DFT results

Crystal, Space group, System, Method, Remark, Result
two-atom system of uncharged Fe and Ru in free space, -, "lowest electronic state found, positive when Ru carries the partial positive charge", scalar-relativistic r2SCAN, -, dipole moment (1.2 Å apart) -0.08 D; dipole moment (1.3 Å apart) 0.04 D; dipole moment (1.4 Å apart) 0.16 D; dipole moment (1.5 Å apart) 0.73 D; dipole moment (1.6 Å apart) 0.87 D; dipole moment (1.8 Å apart) 0.62 D
am-SiO₂ with a surface OH concentration of 4.1 per nm², -, "surface O atom (bonded to Si, and to C of the adsorbate; 0.4 Å below the adsorbate-free surface's top heavy atom) beside reacted CF2 (inserted into a surface Si-O bond), at a coverage of 0.69/nm²", HSE06 ΔSCF on r2SCAN+rVV10 geometries, "its lab check passed, but had no case like this; one small patch, and a learned potential made the glass; the surface is metastable, as it has a lower form; other products may be lower", "core-level O 1s binding energy (from the vacuum level of the adsorbate-free surface, calibrated to one measured line) 538.72 eV; core-level O 1s binding-energy shift (relative to the substrate's own line) 0.55 eV"
aqueous-phase Si–C scission by HF in the Si(CH₂SiH₃)(OH)₂-CH₂SiH₃ cluster model of SiC or SiCO, -, "3 extra explicit H2O, [etchant] = 1 M, direct, adduct-free alternative to the lowest pathway found", r2SCAN-D4/SMD//B3LYP-D4, "this method missed its lab check; rough, as a constrained structure stands in for a saddle", Gibbs energy barrier at 25 °C (largest rise from the reactants or any minimum reached first) 155.1 kJ/mol
NHN* → NH* + N* on Ni(111), -, -, rev-vdW-DF2, this method missed its lab check, activation barrier from the adsorbed reactant 0.63 eV
an O vacancy near the interface of amorphous Al2O3 on bixbyite In2O3(001), -, "4.7 Å into the bixbyite In2O3 from interface 1, at a site bonded to 4 In", HSE06, one site in one model, "net spin moment (charge state +1) 1 μB; shortest distance across the vacancy, In-In (charge state +1) 3.46 Å; largest Hirshfeld spin of one atom, on In (charge state +1) 0.13 μB"
hydroxylated monoclinic HfO₂(1̄11) with 2.3×10¹⁴ cm⁻² terminal and 2.3×10¹⁴ cm⁻² bridging OH groups, -, "reaction O-MoCl4* + H2O → O-MoCl3(OH)* + HCl (co-reactant's ligand exchange; following O-H* + MoCl5 → O-MoCl4* + HCl; the grafted Mo is bonded to two O of the surface), 1.31 nm² surface cell", r2SCAN+rVV10, this method missed its lab check on barriers; a higher saddle may lie on the way; the barrier may be largely the molecule's release from another site, activation barrier (from the adsorbed state) 2.02 eV; transition-state energy (relative to the separated reactants) 0.58 eV; reverse barrier (from the adsorbed products) 0.48 eV
zinc blende gallium monoarsenide, -, "point defect V_Ga, charge 0, spin 3/2, about C3v symmetry, nucleus: As with 3 Ga at 2.46 Å, with the most spin", DD-PBE0 on HSE06 geometries, the isotropic part lacks core polarization, isotropic ⁷⁵As hyperfine coupling a 95.4 MHz; axial ⁷⁵As hyperfine coupling b (A∥ = a + 2b) 54.2 MHz
a-In-Ga-Zn-O (In:Ga:Zn = 3:1:2) containing an H_i defect, -, independent structural model 6 with 168 atoms, r2SCAN + transition-state theory, "a learned potential made the glass; the activation energy is too high, to judge by measurements; the highest saddle's energy is only estimated; corrected for the glass's own relaxation", "log10 of the defect's diffusivity in cm²/s (charge +1, at 100 °C) -17.3; log10 of the defect's diffusivity in cm²/s (charge +1, at 200 °C) -14.0; log10 of the defect's diffusivity in cm²/s (charge +1, at 300 °C) -11.9; log10 of the defect's diffusivity in cm²/s (charge +1, at 400 °C) -10.4"
moly disilicide, "I4/mmm, tetragonal", "solute Ag atoms, chemical potentials bounded by the elemental phases or spontaneous vacancy formation, competing compounds not considered", optB86b-vdW on r2SCAN geometries, not checked against measurements; may not be converged with the cell's size; this route is in doubt, "equilibrium activation energy of diffusion as an interstitial, from its most stable site (Mo-rich) 6.68 eV; equilibrium activation energy of diffusion as an interstitial, from its most stable site (Si-rich) 6.09 eV"
hafnium zirconate, "Pc, monoclinic", "V_O–Y_Zr center, +1 charge state, polar o-phase, Hf and Zr ordered on alternate (001) planes, O site with O–Zr = 2.04–2.16 Å (×2) and O–Hf = 2.13 Å (×1)", r²SCAN, such values missed their lab check, "initial-state O 1s binding-energy shift from the perfect crystal (one atom 3.0 Å from the defect's centre) 0.27 eV; initial-state O 1s binding-energy shift from the perfect crystal (one atom 3.1 Å from the defect's centre) 0.19 eV; initial-state O 1s binding-energy shift from the perfect crystal (one atom 3.2 Å from the defect's centre, the lower in value of 2 sorts there) 0.08 eV; initial-state O 1s binding-energy shift from the perfect crystal (one atom 3.2 Å from the defect's centre, the higher in value of 2 sorts there) 0.56 eV; initial-state O 1s binding-energy shift from the perfect crystal (one atom 3.3 Å from the defect's centre) 0.25 eV; initial-state O 1s binding-energy shift from the perfect crystal (one atom 3.4 Å from the defect's centre) 0.16 eV"
C54-titanium disilicide, -, "(011)-oriented top face, current lying in the (011) plane and normal to [100], single-crystalline, specularity p = 0, setting with a < b < c", r2SCAN + a Boltzmann size-effect model, not checked against measurements; its bulk resistivity comes from a calculation that missed its lab check, thin-film resistivity at 295 K (5 nm thick) 28.5 μΩ cm; thin-film resistivity at 295 K (10 nm thick) 20.4 μΩ cm; thin-film resistivity at 295 K (20 nm thick) 15.8 μΩ cm
a free-standing (100) film of 8 cation layers cut from rock salt (Fm-3m) ZnO, -, bare, r2SCAN+rVV10, not checked against measurements, "spacing between cation layers 1 and 2 (counted from the surface, mean of both faces) 2.090 Å; spacing between cation layers 2 and 3 (counted from the surface, mean of both faces) 2.143 Å; spacing between cation layers 3 and 4 (counted from the surface, mean of both faces) 2.127 Å; spacing between cation layers 4 and 5 (counted from the surface, mean of both faces) 2.130 Å"
Mo(110) + 4.8 N/nm² (adsorbed on the bare surface), -, 0.84 nm² surface cell, r2SCAN+rVV10, -, mean Bader charge (added N bonded to 3 Mo) -1.28 e; mean N-Mo bond length (added N bonded to 3 Mo) 1.958 Å
"aqueous conversion of [Zn(C3H6NO2)(H2O)4]⁺ (octahedral, singlet, ligand bound by 1 amine N and 1 carboxyl O) to [Zn(C3H6NO2)(H2O)5]⁺ (octahedral, singlet, ligand bound by 1 amine N)", -, "balanced by liquid water; ligand, in any protonation state: β-alaninate", ωB97M-V/SMD//B3LYP-D4 with no outer waters, not checked against measurements, standard Gibbs energy change at 25 °C 30.7 kJ/mol
clean TiN (100) facet, -, "inhibitor layer of butylphosphonic acid (bound by BuPO3H2 → PC4H10O3* + ½ H2), 1.78 nm² slab cell, inhibitor loading 0.6 molecules/nm²", r2SCAN+rVV10, its electronic state is in doubt, mean length of the O-Ti bonds to the surface 2.08 Å; mean Bader charge of a molecule's largest adsorbed fragment -0.78 e; change in the cell's dipole moment from the uninhibited surface (positive if its positive end points outward) -0.03 e Å
clean Cu(111) surface, -, "reaction [CO2]H* + RuO4 → [CO2]ORuO2(OH)* at a full inhibitor layer of HCOOH (bound by HCOOH → CHO2* + ½ H2; 6.7 per nm²), supercell area 1.48 nm², p_gas = 10 Pa", transition-state theory on optB88-vdW//r2SCAN+rVV10, not checked against measurements; with estimated vibrations, Arrhenius activation energy of the reaction from the adsorbed state (250 °C) 1.03 eV; log10 of the rate constant of the reaction from the adsorbed state in s⁻¹ (250 °C) 3.2; log10 of the reverse rate constant in s⁻¹ (250 °C) 1.3; log10 of the reaction probability per collision (250 °C) -4.6
the gas-phase dissociative electron attachment e⁻ + Ta(NtBu)F2 → TaF2⁻ + NtBu, -, -, PBE0-D3(BJ)//ωB97X-D3(BJ), not checked against measurements; a ground state's spin is unsure, thermochemical threshold energy at 0 K 4.61 eV
a random fcc Ir0.5Rh0.5 alloy, -, -, r²SCAN, -, lattice constant a 3.823 Å; mean Ir-Ir bond length 2.701 Å; mean Ir-Rh bond length 2.703 Å; mean Rh-Rh bond length 2.707 Å
"Si₃N₄ (amorphous, surface NH₂: 4.3 nm⁻², surface NH: 4.3 nm⁻²)", -, "etch step (*N)Si(OH)3 + H2O(g) → *NH + Si(OH)4(g) (H2O breaking the last Si-N back bond; once the site has reacted with 2 H2O), at the Si atom initially coordinated to three O at 1.62, 1.64 and 1.64 Å and one N at 1.75 Å, breaking the 1.75 Å bond, 1.16 nm² supercell", transition-state theory on HSE06-D3(BJ)//r2SCAN+rVV10 with a ωB97M-V cluster correction, "r2SCAN+rVV10 missed its lab check on barriers; its edge-sharing tetrahedra may be unusually reactive; one patch of a glass that a learned potential made; one site of one small amorphous model; the surface is metastable, as it has a lower form", "log10 of the rate of crossing the barrier in s⁻¹ (from the gas at 1 Torr, per free site, 25 °C) -19.0; log10 of the rate of crossing the barrier in s⁻¹ (from the gas at 1 Torr, per free site, 250 °C) -10.0; log10 of the rate of crossing the barrier in s⁻¹ (from the gas at 1 Torr, per free site, 600 °C) -5.1; log10 of the rate constant of crossing the barrier in s⁻¹ (from the adsorbed state, 25 °C) -15.8; log10 of the rate constant of crossing the barrier in s⁻¹ (from the adsorbed state, 250 °C) -3.9; log10 of the rate constant of crossing the barrier in s⁻¹ (from the adsorbed state, 600 °C) 2.4"
gaseous HfHCl, -, name: chlorohydridohafnium, ωB97X-D3(BJ), -, Hirshfeld charge on the Hf atom 0.42 e; Hirshfeld charge on the H atom -0.20 e; Hirshfeld charge on the Cl atom -0.22 e
B2 nickel monoaluminide, -, point defect Zn_Ni, PBEsol, not checked against measurements, relaxation volume 4.7 Å³; slope of the formation energy with tensile biaxial strain in the (001) plane -35 meV/%; slope of the formation energy with tensile strain under uniaxial stress along [100] -11 meV/%
TiCl₄ on InP(100) (2×2) with P dimers each bearing a single H, -, "intact molecule, surface coverage 0.72 nm^-2", HSE06-D3//r2SCAN+rVV10, not checked against measurements, adsorption energy (negative if bound) -1.37 eV
gas-phase dissociative ionization e⁻ + InH2(hmds) → InH(hmds) + H⁺ + 2 e⁻, -, hmds: bis(trimethylsilyl)amido, r2SCAN-D4//ωB97X-D3(BJ), not checked against measurements, thermochemical threshold energy at 0 K 16.42 eV
InAl₇N₈, "Cm, monoclinic", "point defect As_In, ordered phase of the alloy", DD-RSH-CAM, -, transition level above valence band (+2/0) 3.85 eV; transition level below conduction band (+2/0) 1.38 eV
"Co(CH₂CHCH₂)(CO)₃ adsorbate on CoSi₂(111), Si-terminated", -, -, optB88-vdW//rev-vdW-DF2, "the same calculation in rev-vdW-DF2 missed its lab check; an adsorbed state has a lower form, perhaps behind a barrier", "adsorption energy (negative if bound) -0.69 eV; formation energy (against Co(s), CH4(g), H2O(g) and H2(g)) 8.05 eV"
"aqueous conversion of [WO2(C2HO4)(C2H2O4)(OH)(H2O)] (distorted octahedral, singlet, ligand bound by 2 carboxyl O, protonated at carboxyl O ×3) to [WO2(C2HO4)2(H2O)] (octahedral, singlet, ligand bound by 3 carboxyl O, protonated at carboxyl O ×2)", -, "balanced by liquid water; ligand, in any protonation state: oxalate", r2SCAN-D4/SMD//B3LYP-D4 with no outer waters, not checked against measurements, standard Gibbs energy change at 25 °C -1.2 kJ/mol
perovskite SrTiO3 with 1 C for Ti in 8 formula units, -, "stress-free, space group P1, pseudocubic axes a ≤ b ≤ c, single domain at 0 K and fixed strain", LDA, "the same calculation in r2SCAN+rVV10 missed its lab check; the cell is polar, so this may be a frozen ferroelectric's response; omits the quantum motion that keeps real SrTiO3 non-polar", "permittivity between fields of ±1 MV/cm (along b) 91.1; polarization induced by 1 MV/cm (along b, in the stiffer sense) 7.67 μC/cm²; energy density stored at 1 MV/cm (along b, in the stiffer sense) 3.62 J/cm³; polarization induced by 1 MV/cm (along b, in the softer sense) 8.29 μC/cm²; energy density stored at 1 MV/cm (along b, in the softer sense) 3.90 J/cm³"
dissociation step PO(a) → O(a) + P(a) on CsCl-type RuSi(110) terminated by both Ru and Si, -, -, harmonic transition-state theory on rev-vdW-DF2, this method missed its lab check on barriers, "log10 of the forward rate constant in s⁻¹ (200 °C) 3.8; log10 of the forward rate constant in s⁻¹ (300 °C) 5.5; log10 of the forward rate constant in s⁻¹ (400 °C) 6.6; log10 of the backward rate constant in s⁻¹ (300 °C, per site at unit coverages) 5.1"
one Cr atom on free-standing graphene with a divacancy whose 4 rim atoms are replaced by O, -, -, RPBE on r2SCAN+rVV10 geometries, the same calculation in r2SCAN+rVV10 missed its lab check; may not be converged, energy relative to the free atom (at the transition state for passing through) 0.80 eV; energy relative to an adatom on the pristine sheet (at the transition state for passing through) 0.75 eV
ligand redistribution TaI₅(g) + Al(CH₃)₃(g) → Ta(CH₃)I₄(g) + Al(CH₃)₂I(g), -, -, ωB97X-D3(BJ), -, reaction entropy at 298 K and 1 bar 20.8 J/(mol K); zero-point contribution to the reaction enthalpy 2.9 kJ/mol
tetragonal tin monoxide, -, Sn-site Re, DD-RSH-CAM, "an unsure finite-size correction; spin-orbit coupling matters here, and is left out; less sure for a partly filled d or f shell; the host's gap may be too wide; this method missed its lab check", transition level above valence band (+1/0) 0.20 eV; transition level below conduction band (+1/0) 0.30 eV
"bare Si(100), with buckled dimers (p(2×2))", -, "surface Si atom (bonded to 3 Si, and to Ta of the adsorbate; 0.3 Å below the adsorbate-free surface's top heavy atom) beside reacted TaCl5 (split into Cl4Ta (on Si) and Cl (on Si)), coverage 0.85 per nm²", r2SCAN on r2SCAN+rVV10 geometries, other products may be lower, "Bader charge of Si (ground state) -0.12 e; Bader charge of Si (with the core hole, counting its charge) -1.24 e"